Computed values

compound, space group, system, method, result
orthorhombic InAl5P6, C222, -, r2SCAN, distance from phosphorus to the furthest atom in its first coordination sphere 2.525 Å
orthorhombic Ga2AlPAs2, Imm2, -3% biaxial strain in the (010) plane, PBEsol, distance from phosphorus to the furthest atom in its first coordination sphere 2.370 Å; strain perpendicular to the (010) plane 2.003 %
monoclinic AlIn2GaP3Sb, Pm, +0.8% biaxial strain in the (001) plane, HSE06, distance from phosphorus to the furthest atom in its first coordination sphere 2.657 Å; strain perpendicular to the (001) plane -0.417 %
orthorhombic In3Al2B3P8, P222, +2% biaxial strain in the (010) plane, r2SCAN, distance from phosphorus to the furthest atom in its first coordination sphere 2.491 Å; strain perpendicular to the (010) plane -1.903 %
orthorhombic BaAu2P4, Fddd, at 2 GPa, HSE06, distance from phosphorus to the furthest atom in its first coordination sphere 2.354 Å; volume strain εV -4.985 %
triclinic C20H20F6O4PS12, P-1, at 1.5 GPa, r2SCAN+D3(BJ), distance from phosphorus to the furthest atom in its first coordination sphere 1.624 Å; volume strain εV -7.999 %
orthorhombic Mg3P2O8, Cmce, +1% biaxial strain in the (001) plane, r2SCAN, distance from phosphorus to the furthest atom in its first coordination sphere 1.590 Å; strain perpendicular to the (001) plane -0.666 %
La4Cu4As3P, Imm2, at 1.5 GPa, r2SCAN, distance from phosphorus to the furthest atom in its first coordination sphere 2.326 Å; volume strain εV -1.558 %
monoclinic Sr6AsP2At3, C2/m, -1% uniaxial strain along [100], r2SCAN, distance from phosphorus to the furthest atom in its first coordination sphere 3.045 Å; mean ε_trans 0.253 %
monoclinic Ba4RhP, C2/m, -0.8% biaxial strain in the (001) plane, r2SCAN, distance from phosphorus to the furthest atom in its first coordination sphere 3.143 Å; strain perpendicular to the (001) plane 0.482 %
monoclinic BaHfAsPO8, Cm, +2.4% biaxial strain in the (100) plane, HSE06, distance from phosphorus to the furthest atom in its first coordination sphere 1.553 Å; strain perpendicular to the (100) plane -1.680 %
La2Pt8P, Amm2, +2.4% uniaxial strain along [100], r2SCAN, distance from phosphorus to the furthest atom in its first coordination sphere 2.477 Å; mean ε_trans -0.753 %
monoclinic TaNb3As2P2, C2, +3% biaxial strain in the (001) plane, r2SCAN, distance from phosphorus to the furthest atom in its first coordination sphere 2.651 Å; strain perpendicular to the (001) plane -1.235 %
orthorhombic MgAsP, C222, -, HSE06, distance from phosphorus to the furthest atom in its first coordination sphere 2.612 Å
BaP2O4H4, Ccce, -, r2SCAN+D3(BJ), distance from phosphorus to the furthest atom in its first coordination sphere 1.512 Å
wurtzite-derived Mg2PN3, -, -2.4% uniaxial strain along [010], HSE06, distance from phosphorus to the furthest atom in its first coordination sphere 1.688 Å; mean ε_trans 0.812 %
monoclinic CH7P7O4, Pc, +1% biaxial strain in the (100) plane, HSE06+D3, distance from phosphorus to the furthest atom in its first coordination sphere 2.266 Å; strain perpendicular to the (100) plane -0.332 %
monoclinic Ga3Al5PAs7, Pm, -1.6% uniaxial strain along [001], HSE06, distance from phosphorus to the furthest atom in its first coordination sphere 2.412 Å; mean ε_trans 0.327 %